Calculated properties

YSc3B8 (P6/mmm)
functional: DFT-LDA
density of states within about 0.4 eV of the Fermi level: 0.313 states/eV per atom

Ge₂SiC (P4̄m2)
functional: LAK
density of states within about 0.4 eV of the Fermi level: 0.034 states/eV per atom

tantalum tungsten zirconium sulfide TaW₂ZrS₈ (Pmm2)
functional: DFT-LDA
density of states within about 0.4 eV of the Fermi level: 0.457 states/eV per atom

D022 zirconium trialuminide, neutral vacancy on the Zr sublattice (V_Zr), 36-atom supercell
functional: DFT (PBE)
density of states within about 0.4 eV of the Fermi level: 0.380 states/eV per atom

D024 HfPd3 (P63/mmc), Ta substituting for Hf (site 1 of 2), 25% Ta
functional: RPBE
density of states within about 0.4 eV of the Fermi level: 0.304 states/eV per atom

strontium copper phosphide SrCuP (P6₃/mmc)
functional: DFT-LDA
density of states within about 0.4 eV of the Fermi level: 0.145 states/eV per atom

TiCoNiSi6 (P3m1), Ge substituting for Si (next to 3 Co, 6 Si and 1 Ti), 1 in 24
functional: DFT (PBE)
density of states within about 0.4 eV of the Fermi level: 0.302 states/eV per atom

rock-salt InN (Fm-3m)
functional: PBEsol+D3
remark: doubtful
density of states within about 0.4 eV of the Fermi level: 0.031 states/eV per atom

vanadium antimonide V₃Sb₂ (R3̄m)
functional: WC
density of states within about 0.4 eV of the Fermi level: 0.816 states/eV per atom

Sr-Ag-Ga compound SrAg₂Ga (R3̄m), Ca substituting for Sr (Ca_Sr), 25% Ca substitution
functional: DFT (PBEsol)
density of states within about 0.4 eV of the Fermi level: 0.474 states/eV per atom

MoN (P63/mmc), neutral Mo vacancy (site 2 of 2), 32-atom cell
functional: DFT (PBEsol)
density of states within about 0.4 eV of the Fermi level: 0.393 states/eV per atom

Cu6GaSn (P-6m2), neutral Ga-on-Cu antisite (site 1 of 2), 24-atom cell
functional: DFT (PBEsol)
density of states within about 0.4 eV of the Fermi level: 0.270 states/eV per atom

mercury lead sulfide HgPb₃S₄ (Pm3̄m)
functional: WC
density of states within about 0.4 eV of the Fermi level: 0.168 states/eV per atom

Co₂NiPt₂CuAl₆ (Pmm2)
functional: r2SCAN meta-GGA
density of states within about 0.4 eV of the Fermi level: 0.251 states/eV per atom
spin polarisation near the Fermi level: 11.29 %
largest spin moment on one atom: 1.030 μB

NbSi3C4 (P3m1), neutral Si vacancy (site 1 of 3), 32-atom cell
functional: AM05
density of states within about 0.4 eV of the Fermi level: 0.301 states/eV per atom

niobium tin sulfide NbSnS₄ (P3̄m1), Sb substituting for S (Sb_S) (next to 3 Nb), 6.25% Sb substitution
functional: LAK
density of states within about 0.4 eV of the Fermi level: 0.275 states/eV per atom

Cu-Au-Sn compound CuAuSn (I4/mmm), neutral vacancy on the Au sublattice (V_Au), 30-atom supercell
functional: DFT (PBEsol)
density of states within about 0.4 eV of the Fermi level: 0.320 states/eV per atom

CSi₃ (P3m1), neutral C on the Si site (C_Si) (next to 1 C), 36-atom supercell
functional: DFT-LDA
density of states within about 0.4 eV of the Fermi level: 0.206 states/eV per atom

Ge₃C (P4̄m2)
functional: GFN1-xTB (tight binding)
density of states within about 0.4 eV of the Fermi level: 0.085 states/eV per atom
highest zone-centre vibration of the computed cell: 440.4 cm⁻¹
energy of mixing from Ge and C in the Fd-3m structure: 782.8 meV/atom

W₄Ge₃Si₅ (Cm), neutral Si on the Ge site (Si_Ge) (site 1 of 3), 36-atom supercell
functional: r2SCAN meta-GGA
density of states within about 0.4 eV of the Fermi level: 0.135 states/eV per atom

scandium tantalum boride ScTaB₄ (Pmmm), Hf substituting for Sc (Hf_Sc), 1 of 4 replaced
functional: DFT (PBE)
density of states within about 0.4 eV of the Fermi level: 0.145 states/eV per atom

manganese iron cobalt silicide MnFeCo₆Si₈ (R3)
functional: revPBE
density of states within about 0.4 eV of the Fermi level: 0.597 states/eV per atom
spin polarisation near the Fermi level: -27.31 %
largest spin moment on one atom: 0.518 μB

Ti₃C₂Ge (P6₃/mmc), Sn substituting for Ge (Sn_Ge), 1 of 8 replaced
functional: DFT (PBEsol)
density of states within about 0.4 eV of the Fermi level: 0.301 states/eV per atom

WSiC₂ (R3m), Ga substituting for Si (Ga_Si), 14.3% Ga substitution
functional: revTPSS
density of states within about 0.4 eV of the Fermi level: 0.365 states/eV per atom

TaRuO4 (Pmmm)
functional: r2SCAN meta-GGA
density of states within about 0.4 eV of the Fermi level: 0.530 states/eV per atom

NbMoS4 (P-6m2), Re substituting for Mo, under +3% of biaxial strain in the (0001) plane, 1 in 4
functional: optB88-vdW
density of states within about 0.4 eV of the Fermi level: 0.463 states/eV per atom

CoPd2Ni (P4/mmm), Cu substituting for Co, 25% Cu
functional: DFT (PBE)
density of states within about 0.4 eV of the Fermi level: 1.292 states/eV per atom
spin polarisation near the Fermi level: -67.28 %
net spin moment of the cell: 11.88 μB
largest spin moment on one atom: 2.124 μB

tantalum molybdenum sulfide TaMo₃S₈ (Pmm2)
functional: r²SCAN+rVV10
density of states within about 0.4 eV of the Fermi level: 0.210 states/eV per atom

CoNiSi2 (Pmn21), Sb substituting for Si (site 2 of 2), under -1.5% of biaxial strain in the (100) plane (on the ordered crystal's own axes), 25% Sb
functional: r2SCAN meta-GGA
density of states within about 0.4 eV of the Fermi level: 0.298 states/eV per atom

Ba-Hf-Ni-Al compound BaHfNi₄Al₆ (P6/mmm), Co substituting for Ni (Co_Ni) (site 1 of 2), 1 of 12 replaced
functional: DFT (PBE)
density of states within about 0.4 eV of the Fermi level: 0.635 states/eV per atom
spin polarisation near the Fermi level: -3.72 %
net spin moment of the cell: 0.474 μB
largest spin moment on one atom: 0.407 μB

Si2CGe (P-4m2), Al substituting for Si (next to 4 C), 12.5% Al
functional: GFN1-xTB (tight binding)
density of states within about 0.4 eV of the Fermi level: 0.185 states/eV per atom

Cr-Ga compound Cr₃Ga (Pm3̄n), Ge substituting for Ga (Ge_Ga), 12.5% Ge substitution
functional: DFT (PBE)
density of states within about 0.4 eV of the Fermi level: 0.662 states/eV per atom